Formula, Symmetry, Theory, Lowest optical phonon at the zone centre (negative if imaginary) [cm⁻¹]
Bi2ScFeO6, R3, SevenNet-l3i5 (machine-learned potential), 79.11
wurtzite InAs, P63mc, GFN1-xTB (tight binding), 14.62